Simulation summary

## TlPbBr3 in Cmcm
r2SCAN+rVV10 results
mean atomic volume: 33.9 Å3/atom

## Zr3CuTe6 in P31m
r2SCAN, from the Fermi surface results
average plasma frequency: 2.18 eV